Calculated properties

Formula  Space group  Case  Functional  Result
(0001) Mg3Ag2Ga4Al2 surface  P-3m1  12.2 Å slab  vdW-DF-cx  work function Φ 3.96 eV
Ti3Ni  Imm2  -  BEEF-vdW  electronic density of states near the Fermi level (within about 0.4 eV) 1.214 states/eV per atom
Zr2NiGe2  C2/m  -  AM05  electronic density of states near the Fermi level (within about 0.4 eV) 0.532 states/eV per atom
W3O8  P2/c  -  r2SCAN+SOC  electronic density of states near the Fermi level (within about 0.4 eV) 0.383 states/eV per atom